1. W3Pb (Pm-3n): DFT (PBEsol) density of states within about 0.2 eV of the Fermi energy 0.581 states/eV per atom, G_Hill 92.91 GPa, VRH-averaged elastic modulus E 247.7 GPa, C11 434.7 GPa, C12 154.0 GPa, C44 70.07 GPa
2. CaPdCuGa2 (I-4m2), external pressure of 2.5 GPa: DFT (PBEsol) (remark: doubtful: it relaxed to a cell whose proportions differ from the given one's by over 8%) cell volume per atom 17.4 Å^3/atom